DFT results

crystal; case; functional; remark; binding energy before reaction (negative if bound) [eV]; reaction energy relative to the separated reactants [eV]
hydrogen-covered silicon (001) 2×1 surface; reaction SiHCl(g) + H* → SiH2Cl* (insertion in a surface bond) at a surface Si atom, 2.36 nm² cell; r2SCAN+rVV10; not checked against measurements; -0.92; -2.52